Calculated properties

Task: estimate the optB86b-vdW on r2SCAN geometries result for Ti_{Ir} in IrSi in Pnma (remark: not checked against measurements).
Answer: solution energy (against bulk Ti and bulk Ir) -0.14 eV

Q: What does RPBE on r2SCAN geometries give for K_{Si} in Ti₅Si₃ in P6₃/mcm (remark: not checked against measurements)?
A: The solution energy (against bulk K and bulk Si) is 8.11 eV.

Q: What does optB86b-vdW on r2SCAN geometries give for K_{Al} in NiAl in Pm3̄m (element-rich limits at μi = μi(pure element) or where a vacancy formation energy reaches zero, other compounds neglected) (remark: not checked against measurements)?
A: The solution energy (Ni-rich, K from bulk K) is 4.38 eV and the solution energy (Al-rich, K from bulk K) is 5.44 eV.

Task: estimate the optB86b-vdW on r2SCAN geometries result for Cr_{Ti} in TiAl₃ in I4/mmm (element-rich limits at μi = μi(pure element) or where a vacancy formation energy reaches zero, other compounds neglected) (remark: not checked against measurements).
Answer: solution energy (Ti-rich, Cr from bulk Cr) 1.19 eV and solution energy (Al-rich, Cr from bulk Cr) -0.42 eV

Task: estimate the r2SCAN result for Ni_{Ta} in Ta in P4₂/mnm (energetically preferred site among the inequivalent ones) (remark: not checked against measurements).
Answer: solution energy (against bulk Ni) -0.30 eV

Task: estimate the PBE0-D3(BJ) on r2SCAN+rVV10 geometries result for one He atom in amorphous Y2O3 (at one cell's lowest site, centred 1.78 Å from the nearest atom of the undisturbed glass, closest contact He to O 2.42 Å) (remark: not checked against measurements; a learned potential made the glass; bonds of the glass change; counted from a lower form of the glass).
Answer: solution energy (from the free gas, negative if bound) 0.21 eV

Task: estimate the optB86b-vdW on r2SCAN geometries result for Bi_{Ru} in Ru₂Al₃ in I4/mmm (element-rich limits at μi = μi(pure element) or where a vacancy formation energy reaches zero, other compounds neglected) (remark: not checked against measurements).
Answer: solution energy (Ru-rich, Bi from bulk Bi) 4.20 eV and solution energy (Al-rich, Bi from bulk Bi) 2.52 eV

Task: estimate the RPBE on r2SCAN geometries result for Beᵢ in WN in Pm3̄m (remark: not checked against measurements).
Answer: solution energy (against bulk Be) -0.75 eV

Q: What does RPBE on r2SCAN geometries give for Os_{C} in TiC in Fm3̄m (element-rich limits at μi = μi(pure element) or where a vacancy formation energy reaches zero, other compounds neglected) (remark: not checked against measurements)?
A: The solution energy (Ti-rich, Os from bulk Os) is 6.12 eV and the solution energy (C-rich, Os from bulk Os) is 6.62 eV.

Q: What does r2SCAN+rVV10 on r2SCAN geometries give for an additional rhodium atom in the amorphous Si₄O₅N₂ matrix (charge state +2, EF at midgap, averaged over the lowest-energy site of each cell) (remark: not checked against measurements; a learned potential made the glass)?
A: The solution energy (against bulk Rh) is 5.07 eV and the solution energy (against a free Rh atom) is -0.72 eV.

Task: estimate the PBEsol on r2SCAN geometries result for Y_{Au} in Au in Fm3̄m (remark: not checked against measurements).
Answer: solution energy (against bulk Y) -2.65 eV

Q: What does r2SCAN give for Mo_{Nb} in NbAl₃ in I4/mmm (element-rich limits at μi = μi(pure element) or where a vacancy formation energy reaches zero, other compounds neglected) (remark: not checked against measurements)?
A: The solution energy (Nb-rich, Mo from bulk Mo) is 0.43 eV and the solution energy (Al-rich, Mo from bulk Mo) is -1.49 eV.

Q: What does RPBE on r2SCAN geometries give for Cr on Si's site in Mo3Si in Pm-3n (remark: not checked against measurements)?
A: The solution energy (against bulk Cr and bulk Si) is 1.87 eV.

Task: estimate the r2SCAN result for Snᵢ in Ti₂AlC in P6₃/mmc (remark: not checked against measurements; it pushes an atom of Al off its site).
Answer: solution energy (against bulk Sn) 0.23 eV

Task: estimate the optB86b-vdW on r2SCAN geometries result for Mg_{Ti} in RuTi in Pm3̄m (element-rich limits at μi = μi(pure element) or where a vacancy formation energy reaches zero, other compounds neglected) (remark: not checked against measurements; may not be converged with the cell's size).
Answer: solution energy (Ru-rich, Mg from bulk Mg) -0.64 eV and solution energy (Ti-rich, Mg from bulk Mg) 0.89 eV

Q: What does r2SCAN+rVV10 on r2SCAN geometries give for an additional tungsten atom in the amorphous GeS₂ matrix (q = 0, average of the lowest-energy sites of the cells) (remark: not checked against measurements; a learned potential made the glass; the guest binds to a flaw of the glass in some cells)?
A: The solution energy (against bulk W) is -1.15 eV and the solution energy (against a free W atom) is -9.50 eV.

Q: What does r2SCAN+rVV10 give for one triplet O2 molecule in Zr₂Al₂O₇ in the amorphous state (lowest-energy interstitial site of one cell, centre 1.71 Å from the nearest pristine host atom, shortest nonbonded contact O···O 2.21 Å) (remark: not checked against measurements; a learned potential made the glass; the search can miss sites where the gas takes an electron or reacts; the gas is partly an ion, which semilocal DFT favours; some of the gas's spin passes to the glass)?
A: The solution energy (from the free gas, negative if bound) is 1.52 eV and the zero-point correction to the solution energy is 0.06 eV.

Task: estimate the optB86b-vdW on r2SCAN geometries result for In_{N} in Ti₂AlN in P6₃/mmc (remark: not checked against measurements).
Answer: solution energy (against bulk In and N2) 10.50 eV

Q: What does r2SCAN+rVV10 on rescaled r2SCAN geometries give for P trapped at a vacancy of Ta in TaN in P-6m2 (P next to 2 N, including the vacancy's formation, P taken from PH3 with release of H2, removed Ta referred to the pure element) (remark: not checked against measurements)?
A: The solution energy (without zero-point energy) is 5.23 eV and the solution energy (with zero-point energy from r2SCAN) is 5.03 eV.

Q: What does r2SCAN+rVV10 give for one Ne atom in amorphous InGaZnO4 (at one cell's lowest site, centred 2.39 Å from the nearest atom of the undisturbed glass, closest contact Ne to Zn 2.47 Å) (remark: not checked against measurements; a learned potential made the glass)?
A: The solution energy (from the free gas, negative if bound) is 0.28 eV and the zero-point correction to the solution energy is 0.03 eV.

Q: What does r2SCAN give for Agᵢ in IrO₂ in P4₂/mnm (remark: not checked against measurements)?
A: The solution energy (against bulk Ag) is 5.77 eV.

Task: estimate the PBEsol on r2SCAN geometries result for Na on Rh's site in RhAl in Pm-3m (remark: not checked against measurements).
Answer: solution energy (against bulk Na and bulk Rh) 3.77 eV

Q: What does optB86b-vdW on r2SCAN geometries give for Bi on Ta's site in Ta4N5 in I4/m (remark: not checked against measurements)?
A: The solution energy (against bulk Bi and bulk Ta) is 7.62 eV.

Task: estimate the PBEsol on r2SCAN geometries result for Ga on Ru's site in RuSi in Pm-3m (rich limits set by the pure elements or spontaneous vacancies, ignoring other compounds) (remark: not checked against measurements; may not be converged with the cell's size).
Answer: solution energy (Ru-rich, Ga from bulk Ga) 3.33 eV and solution energy (Si-rich, Ga from bulk Ga) 2.41 eV

Q: What does PBEsol on r2SCAN geometries give for an additional antimony atom in the amorphous W₂C matrix (starting positions at the largest voids, after relaxation, mean over sites) (remark: not checked against measurements; a learned potential made the glass; an estimate, as the glass settled further at some sites)?
A: The solution energy (against bulk Sb) is 2.35 eV.

Q: What does r2SCAN give for Cu_{Pt} in PtAl₂ in Fm3̄m (element-rich limits at μi = μi(pure element) or where a vacancy formation energy reaches zero, other compounds neglected) (remark: not checked against measurements)?
A: The solution energy (Pt-rich, Cu from bulk Cu) is 2.27 eV and the solution energy (Al-rich, Cu from bulk Cu) is -0.63 eV.

Task: estimate the optB86b-vdW on r2SCAN geometries result for Bi on the Al site in Ni2Al3 in P-3m1, no. 164 (the lowest of the inequivalent sites) (remark: not checked against measurements).
Answer: solution energy (against bulk Bi and bulk Al) 1.95 eV

Task: estimate the r2SCAN result for Sc on Mo's site in MoN in Pnma (rich limits set by the pure elements or spontaneous vacancies, ignoring other compounds) (remark: not checked against measurements; the perfect host can distort, which makes this less sure).
Answer: solution energy (Mo-rich, Sc from bulk Sc) -2.52 eV and solution energy (N-rich, Sc from bulk Sc) -3.55 eV

Task: estimate the r2SCAN+rVV10 result for one N2 molecule in Al₃O₃N in the amorphous state (most favorable site in one cell, center to nearest glass atom 2.53 Å before insertion, shortest contact after insertion 2.59 Å for N–O) (remark: not checked against measurements; a learned potential made the glass; bonds of the glass change; for the intact gas, which may also react with the glass).
Answer: solution energy (from the free gas, negative if bound) 1.05 eV and zero-point correction to the solution energy 0.06 eV

Task: estimate the r2SCAN result for K_{W} in W₂C in P3̄1m (element-rich limits at μi = μi(pure element) or where a vacancy formation energy reaches zero, other compounds neglected) (remark: not checked against measurements).
Answer: solution energy (W-rich, K from bulk K) 5.27 eV and solution energy (C-rich, K from bulk K) 5.23 eV

Task: estimate the RPBE on r2SCAN geometries result for Au on Nb's site in NbSi2 in P6222 (remark: not checked against measurements).
Answer: solution energy (against bulk Au and bulk Nb) 3.43 eV

Q: What does r2SCAN give for an additional Bi atom in porous low-k organosilicate (SiCOH) containing two CH3 groups for every three Si (charge state +2, EF at midgap, averaged over the lowest-energy site of each cell) (remark: not checked against measurements; the glass is a bond-switching model)?
A: The solution energy (against bulk Bi) is 5.41 eV and the solution energy (against a free Bi atom) is 3.13 eV.